| crystal | symmetry | system | theory | result |
|---|---|---|---|---|
| monoclinic gallium sesquitelluride | Cc | vanadium replacing Ga | r2SCAN+rVV10, against HSE06's band edges | acceptor transition level relative to the valence band maximum 0.79 eV; deepest defect energy level (above the VBM or below the CBM, whichever is closer) 0.56 eV; defect-related photoluminescence (PL) peak energy 0.60 eV |
| rhombohedral Sr₃Nb₂O₈ | R-3m | - | HSEsol | magnetic moment 0.00 Bohr magnetons per atom |